Calculated properties

HISS gives NiSi2 (Fm-3m, no. 225) (ε_biax = -0.75% in the (110) plane) (remark: without LO-TO splitting) a highest Γ-point phonon frequency of 359 cm^-1.